Computed values

[DFT (r2SCAN)] ruthenium aluminide [Pm-3m], hydrostatic tensile loading (remark: run without spin, though a magnetic state lies lower at the highest stress; past the first instability in r2SCAN): Ru-Al bond length (most elongated bond) at an average linear strain of 12% = 2.891 Å, Ru-Al bond length (most elongated bond) at an average linear strain of 14% = 2.943 Å, Ru-Al bond length (most elongated bond) at an average linear strain of 16% = 2.995 Å, Ru-Al bond length (most elongated bond) at an average linear strain of 18% = 3.046 Å, Ru-Al bond length (most elongated bond) at an average linear strain of 20% = 3.098 Å